{"formula": "UNBr", "sg": "P4/nmm, #129", "xc": "LDA", "largest local magnetic moment (spin contribution) [μB]": 1.794}
{"formula": "ZnAl₅Y₄", "sg": "Amm2, #38", "case": "[100] axis strained uniaxially by -0.5%", "xc": "r²SCAN", "density of states N(E) averaged over approximately EF ± 0.2 eV [states/eV per atom]": 0.716, "energy relative to the unstrained structure [meV/atom]": 0.217, "uniaxial stress σ (positive in tension) [GPa]": -0.631}
{"formula": "In2Al4P5Sb", "sg": "P3m1", "case": "+1.5% biaxial strain in the (10-10) plane", "xc": "r²SCAN", "energy relative to the unstrained structure [meV/atom]": 4.891, "half-trace of the in-plane stress tensor (compression negative) [GPa]": 2.197}
{"formula": "Al₅Ni₄Ti", "sg": "P4/mmm, #123", "case": "+1% (001) biaxial strain", "xc": "TM", "reflectivity at 589 nm [%]": 48.34, "optical constant n at 589 nm": 2.428, "k (589 nm)": 2.655, "optical constant n at 193 nm": 1.619, "k (193 nm)": 2.324}
{"formula": "CuNi₄Sc", "sg": "F4̄3m, #216", "xc": "PBEsol+DMFT", "highest long-lived on-site d-electron moment in the paramagnetic (PM) phase [μB]": 0.135, "max. d-shell μ_inst [μB]": 1.008, "quasiparticle mass enhancement 1/Z": 1.548}
{"formula": "Tl₂Ca₆O", "sg": "Fm3̄m, #225", "xc": "SevenNet-l3i5 (machine-learned potential)", "speed of sound (longitudinal, polycrystalline) [km/s]": 3.156, "aggregate shear-wave velocity VS [km/s]": 1.803, "elastic-constant Debye temperature TD [K]": 195.7}
{"formula": "TlH₂N", "sg": "P2₁/m, #11", "case": "+1.5% (001) biaxial strain, out-of-plane dimension fixed", "xc": "r2SCAN+rVV10", "remark": "doubtful: a control may not isolate what it is meant to, or may not be quite as described", "CBM effective mass [mₑ]": 0.35}
{"formula": "InZr₃N", "sg": "Pm3̄m, #221", "case": "[001] axis strained uniaxially by -1%", "xc": "r²SCAN", "remark": "doubtful", "energy relative to the unstrained structure [meV/atom]": -1.842}
{"formula": "Nb3Se", "sg": "Pm-3n", "xc": "GGA-PBEsol", "density of states N(E) averaged over approximately EF ± 0.2 eV [states/eV per atom]": 0.556, "G_VRH [GPa]": 82.79, "VRH-averaged elastic modulus E [GPa]": 215.3, "elastic tensor component C11 [GPa]": 289.2, "elastic tensor component C12 [GPa]": 125.0, "elastic tensor component C44 [GPa]": 83.26}
{"formula": "orthorhombic FeS₂", "case": "[010] axis strained uniaxially by +2.4%", "xc": "GW (G0W0@PBE)", "calculated Eg^dir [eV]": 1.249}
{"formula": "C₄H₉Cl₂F₃O₃PSSb", "sg": "P2₁/c, #14", "xc": "r2SCAN+D3(BJ)", "unit-cell parameter a [Å]": 10.58, "c-axis length [Å]": 12.10, "volumetric mass density [g/cc]": 2.177, "average nearest-neighbor distance ⟨dNN⟩ [Å]": 1.383, "lattice parameter β (conventional cell) [deg]": 114.4}
{"formula": "AgSnSb", "sg": "F-43m", "xc": "r²SCAN", "K0 [GPa]": 63}
{"formula": "Mg₂SrAs₂O₈", "sg": "R3̄, #148", "xc": "GGA-PBEsol", "ΔHf [eV atom⁻¹]": -2.18}
{"formula": "Al₅GaCo₆", "sg": "Cmmm, #65", "xc": "SevenNet-0 (machine-learned potential)", "min. optical phonon freq. at Γ (imag. as negative) [1/cm]": 101.3}
{"formula": "ordered Hg₀.₄Cd₀.₆Te", "sg": "R3m, #160", "xc": "r²SCAN", "calculated Eg^dir [eV]": 0.276}
{"formula": "Ag₂CuSn₃", "sg": "R3̄c, #167", "xc": "r²SCAN", "K0 [GPa]": 75}